formula & space group & system & theory & result \\
\hline
NbCr3C4 & Pm-3m & - & PET-OMat-S (machine-learned potential) & Hill shear modulus 116.7 GPa; Young's modulus (Voigt–Reuss–Hill average) 287.0 GPa; elastic constant C11 404.8 GPa; elastic constant C12 63.51 GPa; elastic constant C44 90.06 GPa; VRH Poisson's ratio 0.230 \\
Co2Ni2AgAl5 & P2/m, No. 10 & at 2 GPa & r²SCAN & volume per atom 12 Å3/atom \\